Calculated properties

At the N12 level, tetragonal B2Rh5Sc2Si (P4/mbm) shows a density of states within about 0.4 eV of the Fermi level of 0.291 states/eV per atom.
According to DFT-r2SCAN, orthorhombic B2GeTa5 (Fmmm) has a density of states within about 0.4 eV of the Fermi level of 0.305 states/eV per atom.
At the DFT-HSE06 level, Pb replacing Pd (13-fold site) in hexagonal palladium tin telluride Pd6Sn2Te (P-62m) (1-in-18 replacement) shows a density of states within about 0.4 eV of the Fermi level of 0.345 states/eV per atom.
According to rSCAN, Pd replacing Ta (3-fold site) in ε-NTa (P-62m) (1-in-18 replacement) has a density of states within about 0.4 eV of the Fermi level of 0.203 states/eV per atom.
According to r²SCAN+SOC, a neutral Al antisite on the Sc site in tetragonal Sc-Ga-Al compound Sc2Ga2Al (P4/mbm) (30-site supercell) has a density of states within about 0.4 eV of the Fermi level of 0.439 states/eV per atom.
According to DFT-r2SCAN, a neutral Zr-on-Ti antisite in Zr3Ti2N5 (I4/mmm) (50-atom cell) has a density of states within about 0.4 eV of the Fermi level of 0.390 states/eV per atom.
At the r²SCAN+D3(BJ) level, monoclinic zirconium tantalum tin selenide Zr2TaSnSe8 (Pm) shows a density of states within about 0.4 eV of the Fermi level of 0.227 states/eV per atom.
At the TM level, a neutral Ar interstitial in MgAgZn2Se4 (I-42m) (32-atom cell) (remark: doubtful: the cells may differ in a second way, such as a distortion that only some of them made, so their differences needn't come from the stated change) shows a density of states within about 0.4 eV of the Fermi level of 0.357 states/eV per atom.